Simulation summary

We ran DFT (PBEsol) on boundary diffusion of the substitutional-Ti/Al-site-vacancy pair along the Σ3 (111) symmetric tilt boundary with [11̄0] tilt axis in CsCl-type IrAl (remark: not checked against measurements) and found that its segregation energy relative to the same defect in bulk IrAl (negative = favourable) is 0.84 eV. When diffusion of the interstitial H along the coincidence interface of IrAl(110) with Ta-terminated WC-type TaN(0001) (9:16 heterointerface supercell, azimuthal angle 5.9°, misfit strain of -0.4% and -4.2% accommodated in TaN) is calculated with RPBE (remark: the same calculation in r2SCAN missed its lab check; an idealized interface), the segregation energy relative to the same defect in bulk IrAl (negative = favourable) is -1.42 eV.